Simulation summary

Q: What does HSE06 give for Au_i in monoclinic HfO2 (net spin 0 μB at charge +3 and 1 μB at charge +2) (remark: one charge is never the lowest (negative U); such energies were too low in their lab check)?
A: The vertical luminescence energy for conduction-band electron capture, initial defect charge +3 is 2.13 eV and the vertical photoionisation energy for electron release from charge state +2 is 4.85 eV.